First-principles data

r2SCAN gives LiBaAcO3 (space group Cmcm, No. 63) a theoretical smallest direct gap including spin–orbit coupling (SOC) of 3.51 eV.
r2SCAN+rVV10 gives Ag2CdP2S6 (space group C2/c, No. 15) a B/G of 2.56, a compressional wave velocity of 3.87 km/s, a S-wave velocity VS of 1.96 km/s, a Debye velocity of 2.20 km/s, a characteristic Debye temperature Θ of 236 K and a theoretical minimum κL of 0.56 W/m-K.
r2SCAN+rVV10 gives AgAlTeSe (space group Cc) an effective electron mass at 3° to the ab-plane normal of 0.15 m_e, an electron effective mass me* along the b direction of 0.16 m_e and a me* (3° from [100]) of 0.16 m_e.
r2SCAN predicts that Y2AuSn3 (space group Fmmm, No. 69) has a bandgap calculated with spin–orbit coupling (SOC) of 0.00 eV.
r2SCAN+rVV10 predicts that NbI3BrCl (space group P-1, No. 2) has a mean atomic volume of 34.8 Å³ per atom.
r2SCAN gives YZr2In (space group P4/mmm, No. 123) an average Y Bader charge of 1.16 e, an average Zr Bader charge of 0.25 e and an average In Bader charge of -1.66 e.
r2SCAN+rVV10 predicts that C13H8BrClFNO (space group P-1) has a ΔE_hull of 312 meV atom⁻¹, an atomization energy per atom of 5.15 eV/atom and a D_calc of 1.86 g/cm^3.
r2SCAN predicts that La2Cu4Ge3Si (space group P-4m2, No. 115) has a n(La 5d) per atom summed over filled states of 2.3, a La 5d-band center vs. EF (occupied states) of -2.72 eV, a n(La 4f) per atom summed over filled states of 0.2, a La 4f-band center vs. EF (occupied states) of -1.88 eV, a n(Cu 3d) per atom summed over filled states of 9.7 and a Cu 3d-band center vs. EF (occupied states) of -3.47 eV.
r2SCAN+rVV10 gives C11H16Ag4I4N4 (space group P2/c) an average Ag Bader charge of 0.36 e, an average C Bader charge of 0.40 e, an average N Bader charge of -1.31 e, an average H Bader charge of 0.06 e and an average I Bader charge of -0.38 e.
r2SCAN+rVV10 predicts that BaCu2Te2 (space group Fddd, No. 70) has an E(VB) − E(VB−1) of 0.12 eV.
r2SCAN predicts that La3CoGa3Si2 (space group P-62m) has a Vzz(Si) of -5.46 ×10²¹ V/m² and a silicon electric field gradient (EFG) asymmetry parameter of 0.00.
r2SCAN gives TlEuW2O8 (space group C2/c, No. 15) an absolute value of the spin moment μS at the Eu site (SOC included) of 5.92 μ_B and a net spin magnetisation including spin-orbit coupling of 5.98 μB per formula unit.
r2SCAN gives Nb6MoIn (space group Pm-3) a formation enthalpy of -0.06 eV/atom.
r2SCAN+rVV10 predicts that rhombohedral elemental bismuth has an ε2 at 3 eV excluding the intraband (Drude) term of 7.9 and an ε2 at 5 eV excluding the intraband (Drude) term of 2.8.
r2SCAN predicts that Fe2ZnC (space group R3m, No. 160) has a spectral reflectance R(λ) at 450 nm of 47 %, a spectral reflectance R(λ) at 550 nm of 49 %, a spectral reflectance R(λ) at 633 nm of 56 % and a spectral reflectance R(λ) at 650 nm of 57 %.
r2SCAN predicts that LaMgPdCu (space group R3m, No. 160) has a Vzz(La) of -5.96 ×10²¹ V/m², a lanthanum electric field gradient (EFG) asymmetry parameter of 0.00, a size of the La NMR quadrupolar coupling CQ of 29.7 MHz, a frequency of the uppermost La NQR line of 6.36 MHz, a Vzz(Mg) of 2.71 ×10²¹ V/m² and a magnesium electric field gradient (EFG) asymmetry parameter of 0.00.